First-principles data

zeta′-Au5Sn, (0001) plane strained biaxially by +3%, remaining dimensions unchanged by HSE06 -> calculated electronic band gap 0.00 eV; vs lab value: unstrained Au5Sn (R32): band gap 0 eV (a metal, no gap)
Sr6ZnIn (Cmmm) by LDA -> ΔHf -0.16 eV/atom